Computed values

RuTi (Pm-3m), (110) surface, 8.6 Å film by LDA → avg. NN distance r$_{NN}$ 2.553 Å, distance between the top and bottom atomic planes of the slab 6.413 Å, minimum nearest-neighbour distance 2.487 Å
NiPdSi$_2$ (P4mm, No. 99), (110) face, 9.1 Å film by PET-OMat-S (machine-learned potential) → surface energy per unit area 0.75 J/m^2
In3P2Sb (P3m1) by r2SCAN+D3(BJ) → calculated HOMO-LUMO energy gap ΔE$_{HL}$ 0.000 eV
SnGeTe$_2$ (C2/m, No. 12) by PBEsol → V/N 28.2 Å³/atom
PdTiSi$_2$ (P2$_1$/m, No. 11) by PET-OMat-S (machine-learned potential) → V/N 15.2 Å³/atom
Al$_5$PSbAs$_3$ (P1, No. 1), neutral vacant As site (site 1 of 3), 30-atom cell, from the pure elements by LDA (remark: doubtful: it includes the strain energy of another functional's geometry) → formation energy 4.19 eV
Ga$_5$InSe$_4$S$_2$ (Cm, No. 8) by LDA → electron effective mass 0.11 mₑ
trinickel disulfide (Ni$_3$S$_2$), slab cut parallel to the (10$\bar{1}$1) plane, about 12 Å thick, with Ga for the outermost Ni by revPBE → density of states within about 0.2 eV of the Fermi energy 0.461 states/eV per atom